DFT results

At the r2SCAN+rVV10 level, FeAl4P5O20 (space group P-1, no. 2) shows a theoretical density of 2.57 g/cm3, an E_hull (compound itself excluded from the hull) of 36 meV per atom and a crystal binding energy relative to isolated atoms of 5.86 eV/atom.